Simulation summary

According to r²SCAN+rVV10, Ba$_3$As$_2$P (space group P$\bar{6}$2m, #189) has a density of 4.72 g/cm³, an energy above competing phases of 9 meV/atom and a cohesive energy of 4.01 eV/atom.